compound, symmetry, functional, result
aluminum monoselenide, P6₃/mmc, r²SCAN+rVV10, mean atoms-in-molecules (AIM) charge on Se -1.49 e
YTlP₂Se₆, P2₁, r²SCAN+rVV10, electron density-of-states effective mass 1.5 m0; effective density of states in the conduction band at room temperature 4.7e+19 cm⁻³; energy difference between the first and second conduction bands 0.33 eV; hole mass 1.1 m0; hole density-of-states effective mass 1.2 m0; hole effective density of states (Nv) at room temperature 3.5e+19 cm⁻³
C₁₄H₈Mn₂N₁₂W, P1̄, r²SCAN+rVV10, C11 45.9 GPa; C12 15.6 GPa; C13 14.7 GPa; C22 35.0 GPa; C23 2.4 GPa; C33 54.0 GPa
Pd₂Ca₂Ge, Fdd2, r²SCAN, shear modulus 26.1 GPa; tensile modulus 69.0 GPa; Poisson ratio (ν) 0.32; D_calc 5.67 g/cm³; bulk modulus under hydrostatic loading 65.5 GPa; A^U 0.29
Sn₃AlZr₁₂, P4/mmm, r²SCAN, worst-axis resistivity scaling figure of merit ρ_0 × λ 20.9 ×10⁻¹⁶ Ω m²
gold(I) bromide, P4₂/ncm, r²SCAN+rVV10, mean atoms-in-molecules (AIM) charge on Au 0.21 e; mean atoms-in-molecules (AIM) charge on Br -0.21 e
In2PaVO8, Cmmm, r²SCAN, volume per atom 13 Å^3/atom
CrMoWNb, F4̄3m, r²SCAN, reflectance at 450 nm 59 %; reflectance at 550 nm 56 %; reflectance at 633 nm 56 %; reflectance at 650 nm 56 %
UPaLi₂O₆, R3̄, HSE06, calculated E_g 3.8 eV
Mn₈NbTa₃, P3m1, r²SCAN, C11 262 GPa; C12 21.0 GPa; C13 53.1 GPa; C33 293 GPa; C44 105 GPa; C14 -0.2 GPa
C₁₃H₁₆O₃, P2₁, HSE06, calculated E_g 4.9 eV
CeNbO4Cl, C2/m, r²SCAN, electron m* (∥ b) 43 m0
Ga₂PdYb, Cmcm, r²SCAN, ħω_p 4.27 eV; root-mean-square Fermi velocity 3.82 ×10⁵ m/s; bulk resistivity × electron mean free path 11.2 ×10⁻¹⁶ Ω m²; lowest plasma frequency ω_p 4.05 eV; largest intraband plasma frequency 4.57 eV; ρλ product along the best axis 10.6 ×10⁻¹⁶ Ω m²
Ca₂K₂Si₂O₇, P3̄1m, r²SCAN, energy separation ΔE to the next valence band 0.00 eV
AuLa₂As, Cmcm, r²SCAN+rVV10, imaginary part of the dielectric constant due to interband transitions at 3 eV 8.1; imaginary part of the dielectric constant due to interband transitions at 5 eV 7.7
Sr2Ni4InSb3, P-4m2, r²SCAN, V_zz(Sr) 1.67 ×10²¹ V/m²; Sr quadrupolar asymmetry parameter η_Q 0.96; magnitude of the Sr quadrupole coupling constant 12.3 MHz; highest nuclear quadrupole resonance frequency of strontium 1.89 MHz; V_zz(In) -9.54 ×10²¹ V/m²; In quadrupolar asymmetry parameter η_Q 0.00
CoFeP4O12, C2/c, r²SCAN+U, n(O 2p) per atom summed over filled states 4.8; O 2p-band center vs. VBM (occupied states) -5.12 eV
UCsO₃Br, P2₁/m, r²SCAN+rVV10 shifted to the HSE06 gap, photon energy hν at the 1 per micron onset of direct absorption 3.68 eV; calculated onset energy in excess of the band gap E_g 0.07 eV; photon energy hν at the 10 per micron onset of direct absorption 3.90 eV; α_dir(589 nm) 0.00 per μm; ideal solar cell efficiency for a 0.5 μm thick absorber with direct absorption only 0.6 %
Sn₃Ni₂Mg₃, Cmcm, r²SCAN, Ni 3d partial density of states at the Fermi level per eV per Ni atom 0.49; Sn 5s partial density of states at the Fermi level per eV per Sn atom 0.048; Sn 5p partial density of states at the Fermi level per eV per Sn atom 0.49
GdZnAsO, P4/nmm, r²SCAN, mean Bader basin volume V_Bader of Gd 15.9 Å3; mean Bader basin volume V_Bader of Zn 13.8 Å3; mean Bader basin volume V_Bader of As 27.8 Å3; mean Bader basin volume V_Bader of O 12.7 Å3
MgSr₂SbO₆, Fm3̄m, r²SCAN, mean combined spin moment of each O atom and the polarization it induces 0.16 μ_B
CrCs₂Cl₄F₂, C2/m, HSE06, calculated E_g 1.9 eV
ErCo2Si2, I4/mmm, r²SCAN, shear modulus 111 GPa; tensile modulus 271 GPa; Poisson ratio (ν) 0.22; D_calc 8.01 g/cm³; bulk modulus under hydrostatic loading 164 GPa; A^U 0.16
CaRhIrAs2, I-4m2, r²SCAN, unscreened intraband plasma energy 4.22 eV; lowest of the three principal unscreened plasma energies 4.03 eV; first (lowest) plasmon energy 7.01 eV; solar absorptance of an opaque sample 47 %; fraction of daylight transmitted by a 10-nm-thick film 33 %; hyperbolic window width 0.00 eV